K$_2$U$_2$VSe$_6$ [C2/m, monoclinic] by r²SCAN+rVV10 shifted to the HSE06 gap -> theoretical energy difference ΔE (absorption onset minus band gap) 0.14 eV, direct optical absorption onset E$_{onset}$ at 10 μm⁻¹ 1.85 eV, ideal solar cell efficiency for a 0.5 μm thick absorber with direct absorption only 23.8 %
Sr$_2$CdIrO$_6$ [P2$_1$/c, monoclinic] by r²SCAN shifted to the HSE06 gap -> theoretical energy difference ΔE (absorption onset minus band gap) 0.14 eV, direct optical absorption onset E$_{onset}$ at 10 μm⁻¹ 2.35 eV, direct-transition absorption coefficient α(589 nm) 0.36 per μm, ideal solar cell efficiency for a 0.5 μm thick absorber with direct absorption only 18.4 %
UH₂Cl₂ [R3̄m, No. 166] by r²SCAN+rVV10 shifted to the HSE06 gap -> theoretical energy difference ΔE (absorption onset minus band gap) 0.11 eV, direct optical absorption onset E$_{onset}$ at 10 μm⁻¹ 2.73 eV, direct-transition absorption coefficient α(589 nm) 0.00 per μm, ideal solar cell efficiency for a 0.5 μm thick absorber with direct absorption only 8.1 %
Na$_8$Bi$_2$Te [Immm, orthorhombic] by r²SCAN+rVV10 shifted to the HSE06 gap -> theoretical energy difference ΔE (absorption onset minus band gap) 0.31 eV, direct optical absorption onset E$_{onset}$ at 10 μm⁻¹ 2.02 eV, direct-transition absorption coefficient α(589 nm) 12 per μm, ideal solar cell efficiency for a 0.5 μm thick absorber with direct absorption only 9.5 %
BaSnP$_2$Se$_8$ [P$\bar{3}$, trigonal] by r²SCAN+rVV10 shifted to the HSE06 gap -> theoretical energy difference ΔE (absorption onset minus band gap) 0.52 eV, direct optical absorption onset E$_{onset}$ at 10 μm⁻¹ 1.46 eV, direct-transition absorption coefficient α(589 nm) 23 per μm, ideal solar cell efficiency for a 0.5 μm thick absorber with direct absorption only 15.2 %
In$_4$Se$_3$S [P6$_3$mc, hexagonal] by r²SCAN+rVV10 shifted to the HSE06 gap -> theoretical energy difference ΔE (absorption onset minus band gap) 0.09 eV, direct optical absorption onset E$_{onset}$ at 10 μm⁻¹ 3.22 eV, direct-transition absorption coefficient α(589 nm) 2.6 per μm, ideal solar cell efficiency for a 0.5 μm thick absorber with direct absorption only 28.1 %
Rb$_4$Sm$_3$NpS$_8$ [R$\bar{3}$m, rhombohedral] by r²SCAN+rVV10 shifted to the HSE06 gap (remark: 4f levels left out) -> theoretical energy difference ΔE (absorption onset minus band gap) 0.05 eV, direct optical absorption onset E$_{onset}$ at 10 μm⁻¹ 4.16 eV, direct-transition absorption coefficient α(589 nm) 3.3 per μm, ideal solar cell efficiency for a 0.5 μm thick absorber with direct absorption only 24.1 %
LiAgZn₂F₈ [Cmmm, No. 65] by r²SCAN shifted to the HSE06 gap -> theoretical energy difference ΔE (absorption onset minus band gap) 0.67 eV, direct optical absorption onset E$_{onset}$ at 10 μm⁻¹ 3.22 eV, direct-transition absorption coefficient α(589 nm) 0.35 per μm, ideal solar cell efficiency for a 0.5 μm thick absorber with direct absorption only 12.9 %